monoclinic ordered Zr0.5Ti0.5O2(010) surface [P2/c, no. 13], 15.4 Å film by PBEsol -> surface energy 0.70 J/m2
B-Ta2O5 [C2/c], (001) surface, 13.4 Å film by r²SCAN -> electron affinity 5.68 eV; vs experiment: Ta2O5 (phase not stated): electron affinity = 3.3 eV
Pd6CuAl2 [Fmmm], (001) surface, 6.1 Å film by r2SCAN+D3(BJ) -> work function 4.80 eV
monoclinic Fe5Co3Ni2 [C2/m, no. 12] by SCAN+rVV10 -> net magnetic moment 2.18 μB/atom
orthorhombic Co4Pd3(100) surface [Immm, no. 71], 6.5 Å film by LDA (remark: doubtful: it includes the strain energy of another functional's geometry) -> surface energy 2.66 J/m2
tetragonal Pt9Zn2Sn [P4/mmm, no. 123], Cu(Pt) defect (site 1 of 4), 1 in 18 by PBEsol -> substitution energy 0.09 eV
AgCu7 [Fmmm] by PBEsol -> density of states within about 0.4 eV of the Fermi level 0.299 states/eV per atom
monoclinic CsHg2TlTe2Se2 [C2, no. 5] by LAK -> formation energy -0.39 eV/atom
BiSb3Se6 [P21/m] by HSE06 -> volume 29.6 Å³/atom
monoclinic GaAlBAs3 [Cm, no. 8] by PET-OMAD-S (machine-learned potential) -> elastic Debye temperature 394.6 K
CoFe [P-6m2], Mn substituting for Fe, 1 in 18 by PBEsol (remark: doubtful: it relaxed to a cell whose proportions differ from the given one's by over 8%) -> density of states within about 0.4 eV of the Fermi level 1.491 states/eV per atom, spin polarisation near the Fermi level 14.02 %, net spin moment of the cell 16.44 μB, largest spin moment on one atom 1.864 μB
tetragonal CoNi4Cu [P4/mmm, no. 123] by PBEsol -> net magnetic moment 0.61 μB/atom
monoclinic PtAgO2 [C2/m, no. 12] by PBEsol -> volume 13.0 Å³/atom
YSc2N3 [P4/nmm] by MACE-MPA-0 (machine-learned potential) -> volume 12.7 Å³/atom
tetragonal VSn2(101) surface [I4/mcm, no. 140], 8.3 Å film by HSEsol (remark: doubtful: it includes the strain energy of another functional's geometry) -> surface energy 1.13 J/m2
tetragonal AgCuAsO4 [I-4, no. 82], Pb(Ag) defect, 1 in 4 by r²SCAN -> lattice constant a 5.714 Å, lattice constant c 6.072 Å, mean distance from the doped site to its 4 nearest neighbours 2.475 Å, change in volume per atom 4.742 %
rhombohedral ordered In0.5Ga0.5P [R-3m, no. 166], V(In)⁰ defect, 32-atom cell by BEEF-vdW (remark: doubtful: the moment doesn't fit the electron count, so bands are partly filled on this k-mesh) -> calculated gap between filled and empty levels 0.000 eV
rhombohedral RaGa2Br6 [R3, no. 146], 2D form, 1 layer by r2SCAN+D3(BJ) -> cleavage energy 0.14 J/m2
trigonal NpH3 (neptunium trihydride) [P-3m1, no. 164], V(H)⁰ defect (site 1 of 3), 48-atom cell, H-rich by PBEsol+D3(BJ)-ATM (remark: doubtful: it includes the strain energy of another functional's geometry) -> formation energy 0.03 eV
URh2Ge2 [P4/nmm], (100) surface, 4.1 Å film by PBEsol (remark: not the ground state) -> work function 3.74 eV
orthorhombic Ta5Cr [Cmmm, no. 65] by r²SCAN -> density of states within about 0.2 eV of the Fermi level 1.131 states/eV per atom
tetragonal CsLiMnTe2 [I-4m2, no. 119], Li(i)⁰ defect, 45-atom cell, from the pure elements by PBEsol (remark: not the ground state) -> formation energy -0.12 eV
HfTa5C5 [C2/m], neutral Ta vacancy (site 1 of 3), 33-atom cell, from the pure elements by r²SCAN -> formation energy 3.58 eV
Zn2SiF8 [C2/m] by HSE06 -> formation energy -2.81 eV/atom
C11b Cr2Al [I4/mmm], Cd substituting for Al, 1 in 9 by optB88-vdW (remark: doubtful: it includes the strain energy of another functional's geometry) -> substitution energy 1.96 eV
orthorhombic Sc2ZrN3(001) surface [Immm, no. 71], 19.1 Å film by r²SCAN -> density of states within about 0.2 eV of the Fermi level 0.241 states/eV per atom
rhombohedral Cr2HfVN4 [R3m, no. 160] by r²SCAN -> formation energy -1.12 eV/atom
Ca3InGa, (001) film, about 8 Å thick ({110} on the underlying tetragonal axes), with Li for the outermost Ca by r²SCAN -> density of states within about 0.2 eV of the Fermi level 0.453 states/eV per atom
Fe4NiAl3 [Cmmm] by MS-PBEl (remark: doubtful: it includes the strain energy of another functional's geometry) -> formation energy -0.16 eV/atom
tetragonal InAl5(110) surface [P4/mmm, no. 123], 6.3 Å film by r²SCAN (remark: doubtful) -> work function 4.48 eV
TlCO2H, (001) film, about 9 Å thick, with Se for the outermost O by HSE06 -> calculated smallest direct gap 3.021 eV
Na2TiTeO6 [R-3], (11-20) surface, 10.8 Å film by HSE06 -> electron affinity 3.98 eV